Simulation summary

When a N_O center (site 3 of 3) in Y2ZrO5 (space group C2/c, No. 15) (1-in-20 replacement) is calculated with TPSS, the net spin moment of the cell is 1 μB and the largest spin moment on one atom is 0.527 μB.
We ran GGA-PBEsol on N substituting for O (3-fold site) in TbC3O6H3 (space group R3m) (16.7% N) and found that its density of states within about 0.4 eV of the Fermi level is 0.612 states/eV per atom, its spin polarisation near the Fermi level is -85.47 %, its net spin moment of the cell is 6.587 μB and its largest spin moment on one atom is 6.084 μB.
We ran r²SCAN on a PdCrO4(100) slab (space group Cmmm, No. 65) (t_film = 9.4 Å) and found that its work function is 7.20 eV.
When a CaV3O8(110) slab (space group C2/m, No. 12) (t_film = 14.0 Å) is calculated with vdW-DF2 (remark: doubtful: it includes the strain energy of another functional's geometry), the surface energy is 1.06 J/m2.
We ran GGA-PBEsol on Na2TaNbO6 (space group R3) and found that its formation energy is -2.63 eV/atom.
We ran r²SCAN+SOC on a MgScPd4Sn2(11-20) slab (space group R-3m, No. 166) (t_film = 9.1 Å) and found that its density of states within about 0.2 eV of the Fermi level is 0.495 states/eV per atom.
When a Na_In center (6-fold site) in In3Se4 (space group R-3m, No. 166) (1-in-12 replacement) is calculated with r²SCAN, the density of states within about 0.4 eV of the Fermi level is 0.100 states/eV per atom.
When a Ti2VC3(100) slab (space group I4/mmm, No. 139) (t_film = 6.0 Å) is calculated with r²SCAN, the surface energy is 3.53 J/m2.
When a SrSiAs2(110) slab (space group I-42d, No. 122) (t_film = 7.5 Å) is calculated with PBEsol+D3(BJ) (remark: doubtful: it includes the strain energy of another functional's geometry), the surface energy is 0.90 J/m2.
When YCuP (space group P-6m2) is calculated with PET-OMat-S (machine-learned potential), the shear modulus (Hill average) is 75.89 GPa, the Young's modulus (Hill average) is 183.2 GPa, the elastic constant C11 is 233.8 GPa, the elastic constant C12 is 74.02 GPa, the elastic constant C13 is 44.35 GPa and the elastic constant C33 is 166.2 GPa.
When a Ge_Co center in Heusler Co2FeSi (1-in-16 replacement) is calculated with r²SCAN, the lattice constant a is 5.636 Å, the mean distance from the doped site to its 8 nearest neighbours is 2.520 Å and the change in volume per atom is 1.983 %.
When Sc2PtNiZn4 (space group Amm2, No. 38) is calculated with HISS, the theoretical band gap is 0.00 eV.
When the (11-20) surface of CsY2TlSe4 (space group P-6m2) (10.3 Å film) is calculated with optPBE-vdW, the ionization energy is 4.34 eV.
We ran r²SCAN on a neutral Ga vacancy in MnGa2SbO8 (space group Cmmm) (24-atom cell) and found that its density of states within about 0.4 eV of the Fermi level is 0.397 states/eV per atom, its spin polarisation near the Fermi level is 87.23 %, its net spin moment of the cell is 1 μB and its largest spin moment on one atom is 2.086 μB.
As measured, YScO3 (amorphous) has a band gap of 6.0 eV (film). We ran HSE on Au substituting for Sc in YScO3 (space group Pnma) (1 in 8) and found that its theoretical widest gap near the Fermi level is 2.238 eV, its theoretical gap between filled and empty levels is 1.706 eV, its net spin moment of the cell is 2 μB and its largest spin moment on one atom is 0.954 μB.
We ran r²SCAN+SOC on CaAuGa6 (space group P4/mmm, No. 123) and found that its density of states within about 0.4 eV of the Fermi level is 0.267 states/eV per atom.
We ran MACE-MPA-0 (machine-learned potential) on the (110) surface of RhInBi (space group F-43m) (20.5 Å film) and found that its surface energy is 0.58 J/m2.
When SnGe14Si (space group R3m) is calculated with revPBE0, the theoretical widest gap near the Fermi level is 0.886 eV and the theoretical gap between filled and empty levels is 0.886 eV.
When a Pt_Ge^{0} center (site 1 of 3) in Sr2PtZn3Ge4 (space group P-4m2, No. 115) (30-atom supercell) is calculated with r²SCAN, the density of states within about 0.4 eV of the Fermi level is 0.356 states/eV per atom.
When Mo5WFe2S8 (space group P1) is calculated with GGA-PBEsol, the net magnetic moment is 0.43 μB/atom.
When the (010) surface of HgZn2Te3 (space group Imm2) (19.7 Å film) is calculated with MACE-MPA-0 (machine-learned potential), the surface energy is 0.20 J/m2.
We ran GGA-PBEsol on HfZr2Rh3 (space group Immm, No. 71) (remark: without LO-TO splitting) and found that its highest zone-center phonon frequency is 194 cm-1.
We ran GGA-PBEsol on a Ti4MoIr3(100) slab (space group I4/mmm, No. 139) (t_film = 6.6 Å) and found that its surface energy is 2.56 J/m2.
When SrH2PbO2Br2 (space group Cm) is calculated with r²SCAN, the volume is 19.6 Å³/atom.